Calculated properties

Formula & Space group & Theory & Remark & Ge-site bond length averaged over the 4 nearest neighbours [Å] \\
\hline
GeSi$_{5}$ & C2/m & PBEsol & - & 2.394 \\
GeO$_{8}$Si$_{3}$ & C2 & PBEsol & doubtful & 1.742 \\
CGeO$_{4}$ & C2 & PBE & - & 1.770 \\
GeSiO4 & P2 & PBEsol & - & 1.742 \\
GeSn5O6 & Cm & PBE & - & 2.109 \\
C$_{8}$GeSi$_{7}$ & Cm & r²SCAN & - & 1.952 \\
CGeSi$_{3}$ & C2/m & PBE & - & 2.380 \\